{"compound": "InGaZnO₄ in the amorphous phase", "system": "O atom (neighbours Ga at 1.86 Å (which has 4 O), Ga at 1.90 Å (4 O), Ga at 2.00 Å (5 O)), no defects, quench #4, broadening = 1 eV, energy calibrated to expt. ZnO peak", "method": "r²SCAN with a full core hole", "remark": "such values missed their lab check; a learned potential made the glass", "O K-edge absorption onset at a cross section of 0.25 Mb [eV]": 532.69, "spectral centroid Ec of the oxygen K-edge absorption in the range 528 to 548 eV [eV]": 538.90, "oxygen K-edge absorption peak energy (1st of 2 peaks) [eV]": 535.2, "energy of the 2nd of 2 peaks in the O K-edge XANES [eV]": 537.5}